Simulation summary

| formula | case | functional | remark | result |
|---|---|---|---|---|
| amorphous ternary oxide containing gallium and zinc in a mole ratio of 5 to 1 | metal with a share of the trapped electrons at an O vacancy (charge 0) | LAK ΔSCF on r2SCAN geometries | not checked against measurements; a learned potential made the glass; some sites include a lasting rearrangement of the glass | site-averaged Ga 2p CLS (60 Ga sites, site BE minus mean Ga BE in the defect-free film) -0.40 eV; min. ΔBE(Ga 2p) (60 Ga sites, vs. mean Ga BE of the defect-free film) -1.02 eV; Ga 2p core-level binding energy shift relative to the Ga average in the defect-free film (maximum over 60 sites where the atom is Ga) 0.30 eV; site-to-site variation (1σ) in the Ga 2p core-level shift across the 60 sites where the atom in question is Ga 0.28 eV; Ga 2p ⟨ΔE_b⟩ over the 50 sites with bonds to 3 O (zero at the mean Ga binding energy of the film without defects) -0.41 eV; Ga 2p ⟨ΔE_b⟩ over the 10 sites with bonds to 4 O (zero at the mean Ga binding energy of the film without defects) -0.33 eV |
| amorphous ternary oxide containing indium and gallium in a mole ratio of 1 to 5 | Ga atom (neighbours O at 1.80, 1.84, 1.90 and 2.11 Å; nearest metal Ga at 2.96 Å; 1.79 Å from the defect) at an O vacancy (charge +2; the missing O was bonded to 3 Ga; nearest metals Ga at 1.8 Å, Ga at 1.9 Å, Ga at 3.3 Å, Ga at 3.5 Å and Ga at 3.6 Å) | r2SCAN ΔSCF | not checked against measurements; a learned potential made the glass; includes a lasting rearrangement of the glass; without the cell's charged background, about 0.2 eV higher per unit of positive charge | Ga 2p chemical shift in binding energy, referenced to the average of all Ga sites in the defect-free film 0.82 eV |